Calculated properties

Formula, Symmetry, Case, Method, Result, experimental value
carborundum, P63/mmc, "(10-10)-oriented surface, 7.4 Å thick film", DFT (PBE), work function 6.00 eV, "SiC (6H, P63mc): work function = 4.7 eV (300 K, n-type)"
gallium monoarsenide, -, "(110) film, with a thickness of about 10 Å", HSE06@PBE, electron affinity 3.94 eV, -